Simulation summary

LAK run on Ag₃C₃N₃TeS₂ [Cm, no. 8] (remark: doubtful: it includes the strain energy of another functional's geometry) finished: formation energy referenced to the R3m phases of AgCNS and AgCNTe = 1.828 meV/atom